Computed values

a Si dangling bond (backed by three Si) near the interface of HfSiO4 on Si(001), 0.6 Å into the Si from interface 1, the upper (001) face of Si against HfSiO4, total charge 0, reaction: Si• + H2S → Si-SH + H / LC-ωPBE (remark: one path at one site in one model; the released atom ends up bonded, not free; an end point may not be fully relaxed; the path dips below its start; not checked against measurements) / energy of the initial state relative to the neutral dangling bond alone and H2S in the gas: 0.60 eV